| Formula | Symmetry | Method | Result |
|---|---|---|---|
| monoclinic K₂B₂S₇ | C2/c, No. 15 | r²SCAN | ε_∞ 3.88; ionic permittivity 2.16; refractive index 1.97; double refraction 0.446; reflectance R (hν < E_g) 0.107; electronic part of the polarisability (α_el) 29.6 Å³ per formula unit |
| Sr3Al2N4 | C2/c | r²SCAN | ε_∞ 5.19; ionic permittivity 12.1; refractive index 2.28; double refraction 0.054; reflectance R (hν < E_g) 0.152; electronic part of the polarisability (α_el) 19.1 Å³ per formula unit |
| Tb3FeGaS7 | P63 | HSE | ε_∞ 6.53; refractive index 2.55; double refraction 0.044; reflectance R (hν < E_g) 0.191; electronic part of the polarisability (α_el) 38.3 Å³ per formula unit |
| monoclinic LiLa(CN₂)₂ | P2₁/m, No. 11 | r²SCAN | ε_∞ 4.02; ionic permittivity 7.09; refractive index 2.00; double refraction 0.382; reflectance R (hν < E_g) 0.112; electronic part of the polarisability (α_el) 12.2 Å³ per formula unit |
| Y5Ru2O12 | C2/m | r2SCAN and HSE06 | ε_∞ 5.27; ionic permittivity 9.74; refractive index 2.29; double refraction 0.693; reflectance R (hν < E_g) 0.154; electronic part of the polarisability (α_el) 34.9 Å³ per formula unit |
| orthorhombic Ba₂Fe₂O₅ (barium iron oxide) | Imma, No. 74 | HSE | ε_∞ 4.75; refractive index 2.18; double refraction 0.043; reflectance R (hν < E_g) 0.138; electronic part of the polarisability (α_el) 17.6 Å³ per formula unit |
| C8H11NO7 | P-1 | r2SCAN and r2SCAN+rVV10 | ε_∞ 2.82; ionic permittivity 2.99; refractive index 1.68; double refraction 0.365; reflectance R (hν < E_g) 0.064; electronic part of the polarisability (α_el) 19.9 Å³ per formula unit |
| orthorhombic Ti₃GeO₈ | C222, No. 21 | HSE | ε_∞ 4.85; refractive index 2.20; double refraction 0.012; reflectance R (hν < E_g) 0.141; electronic part of the polarisability (α_el) 18.0 Å³ per formula unit |
| monoclinic SrMo₃O₆(PO₄)₂ | P2₁/m, No. 11 | HSE | ε_∞ 3.53; refractive index 1.88; double refraction 0.209; reflectance R (hν < E_g) 0.093; electronic part of the polarisability (α_el) 28.9 Å³ per formula unit |
| Tb3ReO7 | Amm2 | r2SCAN and HSE06 | ε_∞ 4.49; ionic permittivity 15.7; refractive index 2.12; double refraction 0.036; reflectance R (hν < E_g) 0.129; electronic part of the polarisability (α_el) 18.5 Å³ per formula unit |
| monoclinic BaCu(SeO₃)₂ | C2/c, No. 15 | HSE | ε_∞ 3.15; refractive index 1.77; double refraction 0.209; reflectance R (hν < E_g) 0.078; electronic part of the polarisability (α_el) 16.6 Å³ per formula unit |
| tetragonal LaYF₆ (lanthanum yttrium fluoride) | P4₂/m, No. 84 | r²SCAN | ε_∞ 2.46; refractive index 1.57; double refraction 0.005; reflectance R (hν < E_g) 0.049; electronic part of the polarisability (α_el) 9.12 Å³ per formula unit; maximum polar LO phonon wavenumber 540 cm⁻¹ |
| monoclinic TbCuS₂ (terbium copper sulfide) | P2₁/c, No. 14 | r²SCAN | ε_∞ 8.51; ionic permittivity 9.52; refractive index 2.92; double refraction 0.123; reflectance R (hν < E_g) 0.240; electronic part of the polarisability (α_el) 12.7 Å³ per formula unit |
| monoclinic C₅H₈ClN₃ | C2/m, No. 12 | HSE | ε_∞ 2.89; refractive index 1.70; double refraction 0.321; reflectance R (hν < E_g) 0.067; electronic part of the polarisability (α_el) 14.7 Å³ per formula unit |
| orthorhombic ZnSnN2 | Pna21 | r²SCAN | ε_∞ 7.58; ionic permittivity 4.99; refractive index 2.75; double refraction 0.049; reflectance R (hν < E_g) 0.218; electronic part of the polarisability (α_el) 8.84 Å³ per formula unit |
| trigonal LaScIrO₆ (lanthanum scandium iridium oxide) | P-31c, No. 163 | HSE | ε_∞ 5.30; refractive index 2.30; double refraction 0.194; reflectance R (hν < E_g) 0.155; electronic part of the polarisability (α_el) 17.6 Å³ per formula unit |